* gas-phase abstraction Mo(PhEt)2 + CH3 → Mo(cyclo[C(CHCH3)CHCHCHCHCH])(PhEt) + CH4, PhEt: ethylbenzene: r²SCAN-D4//ωB97X-D3(BJ) (remark: the same calculation in ωB97M-V missed its lab check on activation energies) activation enthalpy at 298 K (from separated reactants, doublet path) 26.1 kJ/mol
* the gas-phase protolysis SiH(OCH3)3 + H2 → SiH2(OCH3)2 + CH3OH: PBE0-D3(BJ)//ωB97X-D3(BJ) (remark: the same calculation in ωB97M-V missed its lab check on activation energies) activation enthalpy at 298 K (from separated reactants, singlet path) 200.1 kJ/mol
* Sn(CH3)4 + SiCl2 → Sn(SiCl2CH3)(CH3)3 (insertion, gas phase): CCSD(T)//ωB97X-D3(BJ) (remark: the same calculation in ωB97M-V missed its lab check on activation energies; its basis overbinds saddles with such heavy atoms, so the barrier is probably too low) activation enthalpy at 298 K (from separated reactants, singlet path) 49.2 kJ/mol
* gas-phase proton-transfer reaction Mo(NH2)2Cl3 + NH3 → Mo(NH2)3Cl2 + HCl: r²SCAN-D4//ωB97X-D3(BJ) (remark: the same calculation in ωB97M-V missed its lab check on activation energies; the saddle lies below the separated products) activation enthalpy at 298 K (from separated reactants, doublet path) -3.0 kJ/mol
* gas-phase proton-transfer reaction Pt(CH3)2(CO)2 + HBr → Pt(CH3)Br(CO)2 + CH4: r²SCAN-D4//ωB97X-D3(BJ) (remark: the same calculation in ωB97M-V missed its lab check on activation energies) activation enthalpy at 298 K (from separated reactants, singlet path) 50.2 kJ/mol